Simulation summary

| formula | system | functional | remark | excess stress per face along the cell's 5.06 Å edge (positive if tensile) [N/m] | excess stress per face perpendicular to the cell's 5.06 Å edge (positive if tensile) [N/m] | magnitude of the shear excess stress per face along the cell's 5.06 Å edge [N/m] |
|---|---|---|---|---|---|---|
| a free-standing (110) film of 6 cation layers cut from tetragonal (P42/nmc) Hf0.5Zr0.5O2 | indexed on a 3.6 × 3.6 × 5.2 Å cell, Hf and Zr in alternate planes, with 1 × (O replaced by 2 Cl) on each face per 26 Å² cell | r2SCAN+rVV10 | not checked against measurements; the film left that phase as it relaxed, and what it became depends on the search | -5.32 | -3.11 | 0.98 |